compound & space group & system & method & remark & me* [m_0] \\
\hline
Pb3O4 & Pbam & +0.5% biaxial strain in the (001) plane & HSE12s & - & 0.47 \\
SrMgTi2N4 & P4mm & - & DFT (PBEsol) & doubtful & 0.23 \\
tetragonal C24H20Si & P-42_1c & biaxial ε∥ = +0.5%, (110) plane & r2SCAN+D3(BJ) & - & 1.88 \\
rhombohedral CaTe (calcium telluride) & R-3m & - & mTASK & - & 1.34 \\
monoclinic C2H12Ga2N2 & P2_1/c & - & r2SCAN+D3(BJ) & doubtful & 1.13 \\
tetragonal Li3SbO4 (lithium orthoantimonate) & I4/mmm & - & DFT (PBEsol) & - & 0.59 \\
trigonal BiGaSO6 & P312 & - & DFT-LDA & - & 0.71 \\
hexagonal TiSiC2 & P6_3mc & uniaxial [11-20] strain of -1.5% & mBJ & - & 0.82 \\
tetragonal AuBGeS4 & I-4 & lattice parameters set to AgBGeS4 values & vdW-DF-cx & - & 0.25 \\
rhombohedral SrAl2HfO6 & R32 & - & mBJ & - & 0.81 \\
ZrSnSe2S2 & P-4 & +2.4% biaxial strain in the (110) plane & GLLB-SC & - & 0.63 \\
orthorhombic Mg2TeO5 & Cmcm & - & mTASK & - & 0.62 \\
monoclinic PbHfSiO5 & C2/c & (100) biaxial strain, ε∥ = +1.5%, ε⊥ = 0 & DFT (PBEsol) & doubtful & 1.39 \\
orthorhombic Cl (chlorine) & Cmce & uniaxial [100] strain of +0.75% & DFT-LDA & - & 1.88 \\
C3H5N3O8 & Cmc21 & -1.5% biaxial strain in the (001) plane, other dimensions held & r2SCAN+D3(BJ) & doubtful & 6.40 \\
monoclinic C2H5N3O3 & Cc & - & rVV10 & - & 2.29 \\